compound & symmetry & case & method & remark & result \\
\hline
Ta$_2$Mo & P4/nmm & - & LDA & doubtful: it includes the strain energy of another functional's geometry & energy of formation -0.06 eV/atom \\
ordered Mg$_{0.25}$Cd$_{0.25}$Zn$_{0.5}$O & I$\bar{4}$ & germanium dopant on a cadmium site ($\mathrm{Ge_{Cd}}$), 1 in 5 & HSE12s & - & calculated widest gap near the Fermi level 2.572 eV; calculated gap between filled and empty levels 0.000 eV \\
Rb2Mn3Se4 & Ibam & neutral Mn vacancy (site 1 of 2), 36-atom cell, from the pure elements & MACE-MPA-0 (machine-learned potential) & not the ground state & defect formation energy 0.81 eV \\
CaCu6Sb4 & P3 & neutral Sb vacancy (7-fold site), 33-atom cell, from the pure elements & PBEsol & - & defect formation energy 0.90 eV \\
YIrGa & Pnma & - & r2SCAN & - & density of states within about 0.4 eV of the Fermi level 0.557 states/eV per atom \\
TaNi5 & C2/m & (100) surface, 3.8 Å film & r2SCAN & - & surface energy 2.66 J/m2 \\
SrCaSb & I4/mmm & Si substituting for Sb, 1 in 10 & r2SCAN+rVV10 & - & net spin moment of the cell 1 μB; largest spin moment on one atom 0.027 μB \\
Ti$_3$ZnAl$_2$ & P4/mmm & lead dopant on an aluminum site ($\mathrm{Pb_{Al}}$), 1 in 18 & r2SCAN & - & density of states within about 0.4 eV of the Fermi level 0.831 states/eV per atom \\
MgHfZn2 & Fm-3m & Au substituting for Zn, 1 in 16 & r2SCAN & - & substitution energy -1.01 eV \\
ordered CaCuAs$_{0.5}$Sb$_{0.5}$ & P$\bar{6}$m2 & - & MACE-MPA-0 (machine-learned potential) & - & volume 22.0 Å³/atom \\
PbFAt & - & germanium dopant on a lead site ($\mathrm{Ge_{Pb}}$) in a sheet, 1 in 8 & HSE06 & doubtful: it includes the strain energy of another functional's geometry & substitution energy 1.46 eV \\
Co$_3$Ga$_2$Al(110) & P4/mmm & 4.0 Å film & r2SCAN & - & surface energy 1.71 J/m2 \\